DFT results

Compound; Symmetry; System; Method; Remark; (2+/0) thermodynamic transition level above the valence band edge [eV]; (2+/0) thermodynamic transition level below the conduction band edge [eV]; (0/2−) thermodynamic transition level above the valence band edge [eV]; (0/2−) thermodynamic transition level below the conduction band edge [eV]
NbSbO4; Pna21; interstitial O; r²SCAN with HSE06 band edges; further charges may be stable; 0.90; 2.83; 1.95; 1.77